DFT results

Calculations on FeAl (Imma) (+2% biaxial strain in the (001) plane) with LDA yield a total magnetic moment per atom of 0.9 μB per atom.
With BEEF-vdW, we obtain for CoFI (P2_1/m, monoclinic) a total magnetic moment per atom of 1.0 μB per atom.